Within DFT (LDA), rhombohedral Sc4RhPd2Ga (space group R-3m) is found to have a density of states within about 0.4 eV of the Fermi energy of 0.653 states/eV per atom.

The (11-20) surface of CsCaSbBr6 (space group P312) (11.0 Å film) was studied in optB88-vdW (remark: doubtful: it includes the strain energy of another functional's geometry), where its surface energy equals 0.27 J/m².

the hexagonal CrPd3Cu3 (0001) surface (space group P63/m) (11.0 Å film) was studied in hybrid DFT (HSE06) (remark: not the ground state; doubtful: the cells may be in different spin or electronic states, so their differences needn't come from the stated change), where its electron work function equals 4.75 eV.

Within PET-OMat-S (machine-learned potential), V substituting for Cd in zinc-blende CdS (space group F-43m) (1 in 16) is found to have a substitutional energy of 0.59 eV.

Within SOGGA, the (100) surface of NpOSe (space group P4/nmm) (3.8 Å film) (remark: doubtful) is found to have a density of states within about 0.2 eV of the Fermi energy of 2.246 states/eV per atom and a spin polarization near the Fermi level of 100 %.

rhombohedral Na2PtI6 (space group R-3) was studied in rev-vdW-DF2, where its enthalpy of formation equals -0.92 eV per atom.

the hexagonal Mn4ZnGaC2 (11-20) surface (space group P-6m2) (7.1 Å film) was studied in PET-OMat-S (machine-learned potential), where its surface energy equals 1.96 J/m².

Within DFT (PBEsol), Ga(Si) in orthorhombic Rh2Si (space group Pnma) (1 in 8) is found to have a substitutional energy of 0.96 eV.

cubic Mg6Bi2N (space group Fm-3m) was studied in DFT (LDA), where its enthalpy of formation equals -0.47 eV per atom.

Within DFT (PBEsol), monoclinic Li3LaAg2Au2 (space group C2/m) is found to have an a-axis lattice constant of 7.718 Å, a length of lattice vector b of 4.462 Å, a c-axis lattice parameter of 8.970 Å, a density ρ of 8.630 g cm⁻³, a nearest-neighbor distance averaged over all atoms of 2.695 Å and an Ag–neighbour distance averaged over the 10 closest atoms of 2.829 Å.

Within DFT (PBEsol), rhombohedral Nb2V3Mo2 (space group R-3m) is found to have a volume of 14.9 Å³ per atom.

Fe(Ni) in orthorhombic Sr2NiSi3 (space group Pmm2) (1 in 4) was studied in DFT (r2SCAN), where its a-axis lattice constant equals 3.964 Å, its length of lattice vector b equals 4.726 Å, its c-axis lattice parameter equals 7.169 Å, its average nearest-neighbor distance at the 3-coordinate dopant site equals 2.343 Å and its lattice volume change on a per-atom basis equals 0.974 %.

Within DFT (PBEsol), the monoclinic Mg7In2Ga2 (100) surface (space group C2/m) (6.8 Å film) is found to have a surface energy of 0.76 J/m².

hexagonal TaZn3 (space group P63/mmc) was studied in DFT (PBEsol), where its density of states within about 0.4 eV of the Fermi energy equals 0.361 states/eV per atom.

Mo(Nb) in monoclinic PtNb2Te6 (space group C2/m) (1 in 10) was studied in MACE-MPA-0 (machine-learned potential) (remark: doubtful: it includes the strain energy of another functional's geometry), where its substitutional energy equals 1.02 eV.

Within optB88-vdW, Bi(Te) (next to 2 Hf and 1 Zr) in a sheet of HfZrS2Te2 (25% Bi) is found to have an electron work function of 5.31 eV.

Neutral V(In) (site 1 of 2) in orthorhombic In2Ga3BAs6 (space group Pmm2) (24-atom cell, from the pure elements) was studied in MACE-MPA-0 (machine-learned potential), where its defect formation energy equals 1.82 eV.

Within hybrid DFT (HSE06), As(Ge) in ilmenite-type zinc metagermanate (space group R-3) (1 in 8) is found to have a substitutional energy of 3.56 eV.

Si substituting for O in corundum-type Ti2O3 (space group R-3c) (1 in 24) was studied in DFT (r2SCAN), where its a-axis lattice constant equals 5.122 Å, its c-axis lattice parameter equals 14.04 Å, its average nearest-neighbor distance at the 4-coordinate dopant site equals 2.298 Å and its lattice volume change on a per-atom basis equals 3.116 %.

Within hybrid DFT (HSE06), neutral S(i) in monoclinic BaMgSiS4 (space group P21/m) (28-atom cell) is found to have a calculated maximum gap around the Fermi energy of 3.912 eV and a calculated E_LUMO − E_HOMO of 3.912 eV.

The (11-20) surface of InAuCuBi (space group P3m1) (4.3 Å film) was studied in hybrid DFT (HSE06), where its calculated band gap equals 0.00 eV.

Within r²SCAN+rVV10, a neutral Se vacancy (site 1 of 5) in TaPt2SSe5 (space group Cm) (36-atom cell, from the pure elements) (remark: doubtful: a reported test of magnetic order or of stability may not show what is said of it) is found to have a defect formation energy of 0.37 eV.

monoclinic SrCa3Zr4N8 (space group C2/m) was studied in HSE03+SOC (remark: doubtful: the cell and its end members may not have kept one structure), where its ΔH_mix relative to CaZrN2 (Imma) and SrZrN2 (Imma) equals 31.17 meV atom⁻¹.

Within DD-RSH-CAM, a neutral Pt vacancy in TiPtS2Se2 (space group Pm) (24-atom cell) is found to have a calculated maximum gap around the Fermi energy of 0.976 eV and a calculated E_LUMO − E_HOMO of 0.976 eV.